Task: estimate the DFT (PBEsol) result for RbSiH2 [C2] (+2% biaxial strain in the (100) plane).
Answer: static dielectric constant 6.1

Task: estimate the DFT (PBEsol) result for Hf3Zr [Cmmm].
Answer: lowest optical phonon at the zone centre (negative if imaginary) 52.40 cm⁻¹, electron-phonon coupling constant λ 1.112 and electrons' mean free path at 300 K 2.179 nm

Task: estimate the MGGAC result for KIrSe2 [R3m].
Answer: calculated smallest direct gap 1.949 eV

Task: estimate the r2SCAN meta-GGA result for orthorhombic cesium lead tribromide (uniaxial strain ε = +1.6% along [001]).
Answer: longest distance from Br to its first shell of neighbours 3.256 Å and mean transverse strain -0.437 %

Task: estimate the r2SCAN meta-GGA result for HgGaAlS3Se [P1] (-3% biaxial strain in the (010) plane, other dimensions held).
Answer: calculated band gap 2.07 eV

Q: What does r2SCAN meta-GGA give for tetragonal CsMg4PAs2 [P4/mmm, tetragonal]?
A: The formation energy is -0.83 eV per atom.

Task: estimate the rSCAN result for CaAl2Se4 [I422] (remark: doubtful: it includes the strain energy of another functional's geometry).
Answer: formation energy -1.38 eV per atom

Task: estimate the DFT (PBEsol) result for orthorhombic PdNiAuIn [Pmmm, orthorhombic].
Answer: formation energy -0.27 eV per atom

Task: estimate the AFQMC result for BaO2 [Cmcm].
Answer: cohesive energy 4.472 eV/atom

Q: What does r2SCAN+D3(BJ) give for rhombohedral RbBrF2 [R-3m, rhombohedral]?
A: The static dielectric constant is 5.0.

Q: What does HSE06 hybrid DFT give for tetragonal Rb2HfIBr5 [I4mm, tetragonal]?
A: The calculated smallest direct gap is 3.793 eV.

Q: What does optB88-vdW give for trigonal Cd3Be3Se5Te [P3m1, trigonal]?
A: The calculated band gap is 1.02 eV.